First-principles data

gaseous SiF2Br2, name: dibromodifluorosilane / CCSD(T)//ωB97X-D3(BJ) / first vertical ionization energy 11.46 eV / adiabatic ionization energy (AIE) 11.04 eV
gaseous Ru(NMe2)2, name: bis(dimethylamido)ruthenium / PBE0-D3(BJ)//ωB97X-D3(BJ) (remark: not checked against measurements) / first vertical ionization energy 6.51 eV / adiabatic ionization energy (AIE) 6.29 eV / vertical electron affinity EA_v 0.49 eV
gaseous ReO(OMe), name: methoxooxorhenium / CCSD(T)//ωB97X-D3(BJ) (remark: not checked against measurements) / first vertical ionization energy 8.06 eV / adiabatic ionization energy (AIE) 8.02 eV / vertical electron affinity EA_v 1.45 eV / adiabatic electron affinity (AEA) 1.72 eV / vertical detachment energy of the anion 1.85 eV
gaseous CMe2, name: dimethylcarbon / r2SCAN-D4//ωB97X-D3(BJ) (remark: not checked against measurements; a ground state's spin is unsure) / first vertical ionization energy 7.96 eV / adiabatic ionization energy (AIE) 7.17 eV
gaseous SnCl(OH)2, name: chlorodihydroxotin / ωB97M-V//ωB97X-D3(BJ) (remark: not checked against measurements) / first vertical ionization energy 9.29 eV / adiabatic ionization energy (AIE) 8.29 eV / vertical electron affinity EA_v 2.58 eV / adiabatic electron affinity (AEA) 3.46 eV / vertical detachment energy of the anion 4.10 eV
gaseous Rh(PF3)2, name: bis(trifluorophosphine)rhodium / B2GP-PLYP-D3(BJ)//ωB97X-D3(BJ) (remark: not checked against measurements) / first vertical ionization energy 8.44 eV / adiabatic ionization energy (AIE) 7.56 eV / vertical electron affinity EA_v 2.10 eV / adiabatic electron affinity (AEA) 2.85 eV
gaseous TaFCl, name: chlorofluorotantalum / PBE0-D3(BJ)//ωB97X-D3(BJ) (remark: not checked against measurements; a ground state's spin is unsure) / first vertical ionization energy 8.37 eV / adiabatic ionization energy (AIE) 7.92 eV / vertical electron affinity EA_v 1.27 eV / adiabatic electron affinity (AEA) 1.27 eV / vertical detachment energy of the anion 1.35 eV
gaseous SiMe2I, name: iododimethylsilicon / r2SCAN-D4//ωB97X-D3(BJ) (remark: not checked against measurements) / first vertical ionization energy 7.64 eV / adiabatic ionization energy (AIE) 6.71 eV / vertical electron affinity EA_v 0.79 eV / adiabatic electron affinity (AEA) 1.60 eV / vertical detachment energy of the anion 2.21 eV